Calculated properties

Crystal & System & Method & Remark & Core-level Al 2p3/2 binding energy (from the vacuum level of the adsorbate-free surface, calibrated to one measured line) [eV] \\
\hline
amorphous Al2O3 with 7.2 OH per nm² & surface Al atom (bonded to 5 O, and to N of the adsorbate; 1.8 Å below the adsorbate-free surface's top heavy atom) beside intact adsorbed HNEt2, coverage 0.90 per nm² & HSE06 ΔSCF on r²SCAN+rVV10 geometries & one small patch, and a learned potential made the glass; the surface is metastable, as it has a lower form; its calibration, in a metal, may not carry over & 79.76 \\